Computed values

LaPd2Si (Pnma) by r2SCAN, from the Fermi surface -> mean plasma frequency 2.29 eV